Simulation summary

- Co2AgCu2 (space group C2/m), (001) surface, 4.3 Å film: RPBE N(E) within ~0.2 eV of EF 0.853 states/eV per atom, spin polarisation near the Fermi level -63.17 %, maximum local spin moment 1.879 Bohr magnetons
- Y2AlSi2 (space group Immm): GGA-PBE N(E) within ~0.2 eV of EF 0.475 states/eV per atom
- Ag2PdSn (space group Pmmn), (100)-oriented surface, slab thickness = 9.4 Å: r²SCAN N(E) within ~0.2 eV of EF 0.370 states/eV per atom
- InSb3Te6 (space group Cm): GGA-PBE (remark: doubtful) N(E) within ~0.2 eV of EF 0.086 states/eV per atom
- RuCoSi2 (space group P21), (001)-oriented surface, slab thickness = 13.7 Å: GGA-PBE N(E) within ~0.2 eV of EF 0.466 states/eV per atom, spin polarisation near the Fermi level -5.73 %, maximum local spin moment 0.665 Bohr magnetons
- MoReSe4 (space group Cm), two-dimensional structure, number of layers: 2: r2SCAN+rVV10 N(E) within ~0.2 eV of EF 0.409 states/eV per atom
- AuCd3 (space group Pm-3m), (111)-oriented surface, slab thickness = 9.8 Å: GGA-PBE (remark: doubtful) N(E) within ~0.2 eV of EF 0.325 states/eV per atom
- PdHg, (110) thin film, thickness ≈ 11 Å: WC N(E) within ~0.2 eV of EF 0.349 states/eV per atom
- ScVNO (space group R3m), (11-20) surface, 9.0 Å film: GGA-PBE (remark: doubtful) N(E) within ~0.2 eV of EF 0.615 states/eV per atom
- CdCoTe2 (space group R3m), (11-20)-oriented surface, slab thickness = 6.4 Å: GGA-PBE (remark: not the ground state) N(E) within ~0.2 eV of EF 0.968 states/eV per atom, spin polarisation near the Fermi level -17.77 %, maximum local spin moment 1.897 Bohr magnetons
- Zr4CoAu (space group I422), (100)-oriented surface, slab thickness = 6.7 Å: GGA-PBE N(E) within ~0.2 eV of EF 1.286 states/eV per atom
- bcc Nb: GGA-PBEsol N(E) within ~0.2 eV of EF 1.469 states/eV per atom, average Fermi velocity 5.770 10⁵ m/s
- Cs2Rb (space group Fmmm), (010)-oriented surface, slab thickness = 7.5 Å: GGA-PBE (remark: doubtful) N(E) within ~0.2 eV of EF 1.030 states/eV per atom
- Li2IrGa (space group F-43m): r²SCAN N(E) within ~0.2 eV of EF 0.272 states/eV per atom, average Fermi velocity 8.834 10⁵ m/s
- fluorite-type CoSi2 (space group Fm-3m), (111) surface, 9.2 Å film: vdW-DF-cx N(E) within ~0.2 eV of EF 0.691 states/eV per atom
- Al2Cu (space group P2/m), (001)-oriented surface, slab thickness = 13.2 Å: r²SCAN N(E) within ~0.2 eV of EF 0.333 states/eV per atom
- TiFeS2 (space group P-3m1): vdW-DF2 (remark: doubtful) N(E) within ~0.2 eV of EF 0.729 states/eV per atom, average Fermi velocity 2.493 10⁵ m/s, spin polarisation near the Fermi level -64.01 %, maximum local spin moment 2.637 Bohr magnetons
- VO2(R), (100)-oriented surface, slab thickness = 4.5 Å: r²SCAN N(E) within ~0.2 eV of EF 0.357 states/eV per atom, spin polarisation near the Fermi level 100 %, maximum local spin moment 1.102 Bohr magnetons
- D019 Ti3Sn (space group P63/mmc), (0001) surface, 9.4 Å film: GGA-PBE N(E) within ~0.2 eV of EF 1.482 states/eV per atom
- InLiO (space group P4/mmm), (110)-oriented surface, slab thickness = 6.2 Å: WC N(E) within ~0.2 eV of EF 0.169 states/eV per atom
- MoGeSi (space group I4mm): r²SCAN (remark: doubtful) N(E) within ~0.2 eV of EF 0.085 states/eV per atom
- InBi (space group P4/nmm), (100) surface, 9.7 Å film: GGA-PBE (remark: doubtful) N(E) within ~0.2 eV of EF 0.366 states/eV per atom
- WPb2 (space group P6222), (0001)-oriented surface, slab thickness = 10.2 Å: GGA-PBE N(E) within ~0.2 eV of EF 0.911 states/eV per atom
- ZrVAs2Cl2 (space group Pm), two-dimensional structure, number of layers: 1: PBE+D3(BJ) N(E) within ~0.2 eV of EF 0.566 states/eV per atom, spin polarisation near the Fermi level 77.35 %, maximum local spin moment 1.029 Bohr magnetons